Formula  Symmetry  Theory  Formation energy [eV per atom]
AlMnTh  #74  r2SCAN meta-GGA  -0.3